{"formula": "orthorhombic La2 N1 Ni2 O3", "sg": "Fmmm", "xc": "MACE-MPA-0 (machine-learned potential)", "atomic volume [Å³ per atom]": 13.6}
{"formula": "BeCdGeS2O2", "sg": "C2", "xc": "HSE06", "atomic volume [Å³ per atom]": 16.1}
{"formula": "trigonal Mg1 O3 Zn2", "sg": "P3̄m1", "xc": "r2SCAN+rVV10", "atomic volume [Å³ per atom]": 9.5}
{"formula": "Pb3HgS2Se2", "sg": "R3m", "xc": "LDA", "atomic volume [Å³ per atom]": 24.5}
{"formula": "orthorhombic ordered PbSe₀.₅Te₀.₅", "sg": "Pmm2", "case": "+2.4% uniaxial strain parallel to [010]", "xc": "PET-MAD-S 1.6 (machine-learned potential)", "atomic volume [Å³ per atom]": 33.7}
{"formula": "hexagonal Au1 Si1 Sr1", "sg": "P6₃/mmc", "xc": "MACE-MPA-0 (machine-learned potential)", "atomic volume [Å³ per atom]": 24.8}
{"formula": "cubic Ga1 Rh1 Ru1 Zr1", "sg": "F4̄3m", "xc": "r²SCAN", "atomic volume [Å³ per atom]": 15.4}
{"formula": "monoclinic C1 Ta1 V1", "sg": "P2₁/m", "xc": "vdW-DF2", "atomic volume [Å³ per atom]": 13.2}
{"formula": "tetragonal Mg1 Se4 Si1 Tl2", "sg": "I4̄2m", "case": "(001) biaxial strain, ε = +2%", "xc": "PET-OMAD-S (machine-learned potential)", "atomic volume [Å³ per atom]": 26.4}
{"formula": "Na2TlTaSe4", "sg": "I-42m", "xc": "rev-vdW-DF2", "atomic volume [Å³ per atom]": 27.7}
{"formula": "monoclinic ordered Ga₀.₇₅Al₀.₂₅Sb", "sg": "Pm", "xc": "r²SCAN", "atomic volume [Å³ per atom]": 29.0}
{"formula": "tetragonal Ag1 Ca2 Ga1 Te4", "sg": "I4̄2m", "xc": "LDA", "atomic volume [Å³ per atom]": 34.7}
{"formula": "monoclinic Pb2 Se3 Sn2 Te1", "sg": "Cm", "xc": "HISS", "atomic volume [Å³ per atom]": 29.9}
{"formula": "rhombohedral F6 Mo1 Ni1", "sg": "R3̄", "xc": "r²SCAN", "atomic volume [Å³ per atom]": 12.6}
{"formula": "cubic O1 Pb3 Sn1", "sg": "Pm3̄m", "xc": "LAK", "atomic volume [Å³ per atom]": 27.5}
{"formula": "rhombohedral Al2 As5 In5 P2", "sg": "R3m", "xc": "LDA", "atomic volume [Å³ per atom]": 25.3}